Calculated properties

| Crystal | Space group | System | Theory | Remark | Result |
|---|---|---|---|---|---|
| diffusion of the pair of substitutional Ge and a vacancy on Al sites in bulk Al3Sc | - | - | DFT (r2SCAN) | this method missed its lab check | migration barrier 1.22 eV |
| clean (100) surface of germanium with p(2×2) ordering of buckled dimers | - | N atom (in NH2; bonded to 2 H, and to Ge of the surface) of the adsorbed product of the step NH3 → NH2* + H* (NH3 dissociates at a bond to H), adsorbate coverage of 0.78 per nm² | r2SCAN+rVV10 | the product may have lower forms | bond length N-H 1.01 Å; bond length N-Ge (to the surface) 1.85 Å; height above the adsorbate-free surface's top heavy atom 1.2 Å |
| amorphous In-Ga-Zn oxide (In:Ga:Zn = 3:2:1) | - | Zn atom (bonded to 4 O; 3.12 Å from the defect) at an O vacancy holding two H (charge 0; as two H on metals; the missing O was bonded to 1 In and 2 Ga; nearest metals Ga at 2.1 Å, In at 2.1 Å, Ga at 2.4 Å, Ga at 3.2 Å and In at 3.7 Å) | HSE06 on r2SCAN geometries | such values missed their lab check; a learned potential made the glass | quadrupole coupling C_Q of ⁶⁷Zn 17.4 MHz |
| anatase-phase TiO<sub>2</sub> in which 1 La and 1 P replace Ti atoms in a cell of 16 formula units | - | stress-free P1 cell, most stable atomic arrangement found, axes from the ideal anatase lattice (a ≤ b), evaluated for a single domain at 0 K with strain clamped | DFT-PBEsol | the same calculation in r2SCAN+rVV10 missed its lab check; the cell is polar, so this may be a frozen ferroelectric's response | mean static permittivity 43.5; static permittivity along a 47.3; static permittivity along b 54.5; static permittivity along c 28.5 |
| adsorbed SiH<sub>3</sub>SiH<sub>2</sub> on NiSi(111) (mixed Ni/Si termination, CO precoverage 8.6 nm⁻²) | - | periodic surface cell of 1.16 square nanometres | rev-vdW-DF2 | the surface itself rearranges; the layer rearranges into a higher form than its reference, and a lower one may exist | shortest bond from adsorbate Si to surface Si 2.41 Å; longest Si-H bond length within the adsorbate 1.50 Å; Si-Si bond length within the adsorbate 2.36 Å |
| amorphous In-Si oxide (In:Si = 5:1) | - | - | DFT (r2SCAN) | a learned potential made the glass; this method missed its lab check | density 6.14 g/cm³ |
| Cu | Fm-3m, cubic | pair of substitutional Ru and Ti atoms on the Cu sublattice, 108 atoms in the defect-free supercell | RPBE on rescaled r2SCAN geometries | the same calculation in r2SCAN missed its lab check on indium's pairs in Cu and Ag; the interaction reaches far, so further shells and periodic images may matter | binding energy (of the most stable configuration found, positive if they attract) 0.806 eV |
| Ni<sub>2</sub>Si | Pnma, orthorhombic | Os diffusing by the vacancy mechanism, Ni-site species + V_Ni pair, cell setting with b < a < c | PBEsol on r2SCAN geometries | the same calculation in r2SCAN missed its lab check | activation energy of diffusion at a fixed vacancy concentration 1.57 eV |
| amorphous Ga<sub>2</sub>O<sub>3</sub> | - | O atom (bonded to 3 Ga; 2.97 Å from the defect) at an O vacancy (charge +2; the missing O was bonded to 3 Ga; nearest metals Ga at 2.4 Å, Ga at 2.7 Å, Ga at 2.8 Å, Ga at 3.0 Å and Ga at 3.0 Å) | LAK on r2SCAN geometries | such values missed their lab check; a learned potential made the glass | quadrupole coupling C_Q of ¹⁷O 5.61 MHz |
| TaCl<sub>5</sub> adsorbed on Si-terminated TaSi<sub>2</sub>(10-12) precovered with 13.8 H per nm² | - | periodic surface cell of 1.53 square nanometres | optB88-vdW//rev-vdW-DF2 | the same calculation in rev-vdW-DF2 missed its lab check on clean surfaces; the clean surface was searched harder than the layer; it binds differently on the clean surface | change in adsorption energy from the clean surface (positive if weaker) 0.55 eV |
| F<sub>2</sub> adsorbed on the hydroxylated (0001) surface of wurtzite ZnO with 5.6 bridging OH per nm² | - | coverage 0.92 per nm², reacted: split into 2 × F (on Zn), 1 F-F bond opened | RPBE-D3//r2SCAN+rVV10 | not checked against measurements; a self-trapped state could be lower; the gap nearly closes, so it's sensitive to the cell and method; the slab has an unscreened polarization field | reactive adsorption energy from the gas (negative if exothermic) -3.83 eV |
| amorphous Ga-Zn mixed oxide with a molar Ga-to-Zn ratio of 1:2 | - | Zn atom (bonded to 4 O; 3.27 Å from the defect) at interstitial H (charge -1; as H on metal; nearest metals Ga at 1.6 Å, Ga at 2.4 Å, Zn at 3.0 Å, Zn at 3.2 Å and Zn at 3.3 Å) | DFT (r2SCAN) | such values missed their lab check; a learned potential made the glass; usually not the lowest form at this charge; includes a lasting rearrangement of the glass; the sign means little, as η is near 1 | quadrupole coupling C_Q of ⁶⁷Zn -17.8 MHz; field-gradient asymmetry η 0.95 |
| amorphous In-Ga mixed oxide with a molar In-to-Ga ratio of 1:5 | - | metal with a share of the trapped electrons at interstitial H (charge -1; with two electrons trapped on metals) | HSE06 ΔSCF on r2SCAN geometries | not checked against measurements; a learned potential made the glass; without the cell's charged background, about 0.2 eV higher per unit of positive charge; some sites may ionize in a larger cell; some sites aren't minima in HSE06; most sites include a lasting rearrangement of the glass; most sites are probably less stable than at charge +1 | core-level Ga 2p binding-energy shift (relative to its element's mean in the defect-free film, mean over 35 sites where that is Ga) -0.56 eV; core-level Ga 2p binding-energy shift (relative to its element's mean in the defect-free film, lowest of 35 sites where that is Ga) -1.59 eV; core-level Ga 2p binding-energy shift (relative to its element's mean in the defect-free film, highest of 35 sites where that is Ga) -0.10 eV; core-level Ga 2p binding-energy shift (relative to its element's mean in the defect-free film, mean over the 32 sites where it's bonded to 3 O) -0.57 eV; core-level Ga 2p binding-energy shift (relative to its element's mean in the defect-free film, mean over the 3 sites where it's bonded to 4 O) -0.42 eV |
| hfac formation from Hhfac* with H left on the surface (Hhfac* → hfac* + H*) on Ir(100) | - | Hhfac: hexafluoroacetylacetone (enol), hfac: hexafluoroacetylacetonate | harmonic transition-state theory on r2SCAN+rVV10//rev-vdW-DF2 | the same calculation in rev-vdW-DF2 missed its lab check on barriers | log10 of the forward rate constant in s⁻¹ (200 °C) 5.6; log10 of the forward rate constant in s⁻¹ (300 °C) 7.0; log10 of the forward rate constant in s⁻¹ (400 °C) 8.0; log10 of the backward rate constant in s⁻¹ (300 °C, per site at unit coverages) 3.8; log10 of the reaction probability per collision from the gas (300 °C) 0.0 |
| Ti2N | P42/mnm | Cr migration by the vacancy mechanism, on Ti's site, paired with a vacancy of Ti | DFT (r2SCAN) | not checked against measurements; activation energies built on it missed their lab check | migration barrier (within the (001) plane) 2.33 eV; upper bound on the migration barrier (in all three dimensions) 2.36 eV; top of the highest hop in which the guest moves (above the lowest guest-vacancy pair) 2.24 eV |
| perovskite BaTiO3 with 1 Na for Ba and 1 F for O in 8 formula units | - | lowest arrangement found, stress-free, space group Cm, pseudocubic axes a ≤ b ≤ c | DFT (LDA) | not checked against measurements; functionals give different space groups | lattice constant a 3.915 Å; lattice constant b 3.915 Å; lattice constant c 3.983 Å; volume per formula unit 61.04 Å³; mean bond angle at the anions that join octahedra 173.7 degrees; largest deviation of a cell angle from 90° 0.1 degrees |
| bare (100) surface of TiN | - | ordered monolayer of the alcohol C8H18O (R-OH → RO* + ½ H2, R = octyl), coverage 3.74 molecules nm⁻², 1 per surface cell | optB88-vdW on rev-vdW-DF2 geometries | not checked against measurements | reaction energy per molecule (from the uncoated surface and the gas, negative if favourable) -2.30 eV |
| gaseous Hf(NiPr2)(OMe)3 | - | name: (diisopropylamido)trimethoxohafnium | binary-encounter-Bethe (BEB) theory on G0W0 levels//ωB97X-D3(BJ) | not checked against measurements | electron-impact ionization rate coefficient (Maxwellian electrons, kT = 2 eV) 1.1e-15 m³/s; electron-impact ionization rate coefficient (Maxwellian electrons, kT = 3 eV) 8.4e-15 m³/s; electron-impact ionization rate coefficient (Maxwellian electrons, kT = 5 eV) 5.3e-14 m³/s; electron-impact ionization rate coefficient (Maxwellian electrons, kT = 10 eV) 2.7e-13 m³/s |
| crystalline InGaZnO<sub>4</sub> (R3m) at a substitutional Re doping level of 1.4×10²¹/cm³ (In-site fraction 11.1%) | - | gallium and zinc occupying different crystal layers, neutral dopant superlattice, r2SCAN cell parameters of the undoped host, SOC excluded | LAK on r2SCAN geometries | not checked against measurements | band velocity relative to the undoped band's (corrected for the array's band folding, at the Fermi surface) 0.94; spectral weight kept by the unfolded band (at the Fermi surface) 94 %; share of the band on Re (at the Fermi surface) 3.9 %; share of the band on the replaced atom before doping (at the Fermi surface) 2.9 % |
| Mo<sub>3</sub>Al | Pm-3n, cubic | B<sub>i</sub> migration | r2SCAN+rVV10 + harmonic transition-state theory on rescaled r2SCAN geometries and vibrations | not checked against measurements; most of the impurity would be trapped at vacancies, so a measured diffusivity would be lower | log10 of the diffusivity in m²/s (100 °C) -14.5; log10 of the diffusivity in m²/s (400 °C) -11.0; log10 of the diffusivity in m²/s (800 °C) -9.5; activation energy of diffusion (Arrhenius slope at 400 °C) 0.57 eV; log10 of the diffusion prefactor D0 in m²/s (400 °C) -6.8 |
| clean (110) surface of InP | - | Cl atom (in Cl2HSi; bonded to Si; one of 2 alike) of reacted SiHCl3 (split into Cl2HSi (on P) and Cl (on In)), adsorbate coverage of 0.68 per nm² | r2SCAN+rVV10 | other products may be lower | bond length Cl-Si 2.07 Å; height above the adsorbate-free surface's top heavy atom 1.6 Å |
| a bilayer of ZrSSe (S-Zr-Se from the bottom) on ZrSe2 in AbC BaC stacking | - | sites lettered from the bottom, anions in capitals, strained to a common lattice | optB86b-vdW | not checked against measurements | calculated band gap 0.30 eV |
| polar orthorhombic HfO<sub>2</sub> | Pca2<sub>1</sub>, orthorhombic | Ta<sub>Hf</sub>, charge 0, spin 1/2, about C1 symmetry, nucleus: Hf with 7 O at 2.04 to 2.26 Å, 3.38 Å from the atom with the most spin | hybrid DFT (HSE06) | hardly checked against measurements for such a metal; the electron may be partly the host's own; the isotropic part lacks core polarization | principal ¹⁷⁷Hf hyperfine value (smallest in size) 11.8 MHz; principal ¹⁷⁷Hf hyperfine value (middle in size) 12.8 MHz; principal ¹⁷⁷Hf hyperfine value (largest in size) 13.2 MHz |
| H-covered AlN(0001) | - | reaction Ga(C2H5)3(g) + H* → Ga(C2H5)2* + C2H6(g) (exchange with a surface group; the molecule's C atom bonds to the surface group's H atom, and the rest of the molecule stays on the surface) at a surface Al atom, H on three top atoms in four, 1.00 nm² cell | HSE06-D3(BJ)//r2SCAN+rVV10 | not checked against measurements; a higher saddle may lie on the way; a lower path may exist; the saddle covers only a later part of the step | activation barrier (from an intermediate) 2.16 eV; transition-state energy (relative to the separated reactants) -1.17 eV |